| Compound | Symmetry | Theory | Average electron effective mass [m₀] |
|---|---|---|---|
| Mg$_{3}$Cd$_{4}$HgS$_{8}$ | Pm, no. 6 | revPBE | 0.19 |